Calculated properties

formula & symmetry & system & functional & remark & ΔH$_f$ [eV atom⁻¹] & lab value \\
\hline
monoclinic GeSSe & Pm, #6 & - & SevenNet-0 (machine-learned potential) & doubtful: it includes the strain energy of another functional's geometry & -0.21 & - \\
hexagonal RhSrO$_3$ & P6$_3$/mmc, #194 & - & HSE06 & - & -1.59 & - \\
cubic AuCr$_3$ & Pm$\bar{3}$n, #223 & - & BEEF-vdW & - & 0.40 & - \\
tetragonal Ni$_4$Pt$_4$Fe$_5$ & I4/m, #87 & - & MACE-MPA-0 (machine-learned potential) & - & -0.13 & - \\
orthorhombic ScSrS$_2$ & Imma, #74 & P-1 order & AM05 & doubtful: it includes the strain energy of another functional's geometry & -1.83 & - \\
orthorhombic ordered Co$_2$Si$_{0.5}$Ge$_{0.5}$ & Pmn2$_1$, #31 & - & r²SCAN & - & -0.16 & - \\
cubic AgPdSr$_2$ & Fm$\bar{3}$m, #225 & - & MACE-MPA-0 (machine-learned potential) & - & -0.41 & - \\
trigonal K$_3$ClBr$_2$ & P$\bar{3}$m1, #164 & - & r²SCAN & - & -2.13 & - \\
monoclinic NiCo$_2$ & C2/m, #12 & - & optPBE-vdW & doubtful: it includes the strain energy of another functional's geometry & 0.01 & - \\
tetragonal CdGa$_2$O$_4$ (cadmium gallate) & P$\bar{4}$2m, #111 & - & rSCAN & - & -1.77 & CdGa2O4 (Fd-3m): formation enthalpy -1355 kJ/mol (298 K) \\
monoclinic C$_8$H$_4$I$_2$O$_2$ & C2/c, #15 & - & LDA & - & -0.12 & - \\
trigonal Pt$_2$ZrSe$_6$ & P$\bar{3}$1m, #162 & - & r2SCAN+D3(BJ) & - & -0.72 & - \\
rhombohedral Al$_7$As$_3$Bi$_4$ & R3m, #160 & - & HSE06 & doubtful: it includes the strain energy of another functional's geometry & -0.22 & - \\
tetragonal Mo$_2$Cr$_5$ & I4/mmm, #139 & - & vdW-DF2 & - & 0.09 & - \\
monoclinic Zn$_2$Au$_2$LaIn & C2/m, #12 & - & r2SCAN+SOC & - & -0.55 & - \\
Pd4Se & P-421c & - & r²SCAN & doubtful: it includes the strain energy of another functional's geometry & -0.17 & - \\
CsCl-type lanthanum antimonide & Pm$\bar{3}$m, #221 & - & vdW-DF & doubtful: it includes the strain energy of another functional's geometry & -0.96 & LaSb (NaCl type, Fm-3m): formation enthalpy -70.8 kcal/mol \\
orthorhombic Hf$_2$N$_2$Se & Immm, #71 & - & HSE06 & - & -1.84 & - \\
hexagonal CrAs$_2$ (chromium diarsenide) & P6$_3$/mmc, #194 & - & HSE06 & - & 0.31 & - \\
Sc4Sb3Se & Cmmm & - & r²SCAN & - & -1.30 & - \\
rhombohedral BaGeS$_2$O$_8$ & R$\bar{3}$m, #166 & - & r²SCAN & - & -1.90 & - \\
tetragonal Pt$_6$MnTa & P4/mmm, #123 & - & PET-OMat-S (machine-learned potential) & - & -0.59 & - \\
AlSeCl & Pmmn & - & LDA & doubtful: it includes the strain energy of another functional's geometry & -1.22 & - \\
tetragonal CoIr$_2$Nb & P4/mmm, #123 & - & PET-OMat-S (machine-learned potential) & - & -0.44 & - \\
orthorhombic Ni$_2$Te & Cmcm, #63 & - & rVV10 & - & -0.05 & - \\
monoclinic InCsAs & C2/m, #12 & - & HSE06 & doubtful: it includes the strain energy of another functional's geometry & -0.50 & - \\
Ti7CoCu8 & Pmm2 & - & MACE-MPA-0 (machine-learned potential) & - & -0.12 & - \\
Ca2MgHgAs4 & I-4m2 & - & GGA-PBEsol & - & -0.66 & - \\
Hf2ZrSe4Te2 & C2/m & - & HSE06+D3(BJ) & doubtful: it includes the strain energy of another functional's geometry & -1.33 & - \\
tetragonal HgRuBa$_2$N & P4/mmm, #123 & - & GAM & - & -0.06 & - \\
tetragonal Mg$_2$CaP$_2$ & I4/mmm, #139 & - & GGA-PBEsol & - & -0.75 & - \\
orthorhombic AlLu$_2$Si$_2$ & Immm, #71 & - & SCAN+rVV10 & doubtful: it includes the strain energy of another functional's geometry & -0.73 & - \\